Computed values

the gas-phase oxidative addition Cu(acac) + SiH2Cl2 → CuH(SiHCl2)(acac), acac: acetylacetonate
functional: transition-state theory with Eckart tunneling on PBE0-D3(BJ)//ωB97X-D3(BJ)
remark: the same calculation in ωB97M-V missed its lab check on rates; a lower saddle may exist; needs a change of spin, so may be far slower; may be far slower at low pressure; a path in another spin may be far faster
common logarithm of the limiting high-pressure second-order rate constant in cm³/(molecule·s) at 100 °C via the triplet pathway: -40.3
common logarithm of the limiting high-pressure second-order rate constant in cm³/(molecule·s) at 200 °C via the triplet pathway: -34.9
common logarithm of the limiting high-pressure second-order rate constant in cm³/(molecule·s) at 300 °C via the triplet pathway: -31.4
common logarithm of the limiting high-pressure second-order rate constant in cm³/(molecule·s) at 400 °C via the triplet pathway: -28.9

ordered Hf0.5Zr0.5O2 (Pc, monoclinic), oxygen-site fluorine paired with zirconium-site aluminum, polar orthorhombic phase, Hf and Zr in alternate (001) planes, charge +1, spin 1/2, on the O site with 2 Hf and 1 Zr at a mean 2.11 Å, about C1 symmetry, nucleus: Hf with 7 O at 2.05 to 2.29 Å, 3.64 Å from the atom with the most spin
functional: r²SCAN on HSE06 geometries
remark: a lower, rearranged state exists
Voronoi atomic spin population ρ: -0.001 electrons